Simulation summary

## C₄S₆ in P2₁/c
HSE06+D3 results
shortest S–X distance (X in the first shell): 1.640 Å
longest S bond length in the first coordination shell: 1.724 Å

## Ge6S3Se2Te in Cm
GGA-PBEsol results
shortest S–X distance (X in the first shell): 2.447 Å
longest S bond length in the first coordination shell: 3.104 Å

## Hg2SO4 in P2/c
r2SCAN+D3(BJ) results
shortest S–X distance (X in the first shell): 1.457 Å
longest S bond length in the first coordination shell: 1.508 Å

## TiSn₃S₆Se₂ in C2
r²SCAN results
shortest S–X distance (X in the first shell): 2.390 Å
longest S bond length in the first coordination shell: 2.623 Å

## Zr₃In₂S₆ in C2/m
r²SCAN results
shortest S–X distance (X in the first shell): 2.585 Å
longest S bond length in the first coordination shell: 2.603 Å

## HfZrVS6 in P3m1, +2.25% shear strain between [11-20] and [1-100]
rev-vdW-DF2 results
remark: doubtful: the cells may differ in a second way, such as a distortion that only some of them made, so their differences needn't come from the stated change
shortest S–X distance (X in the first shell): 2.409 Å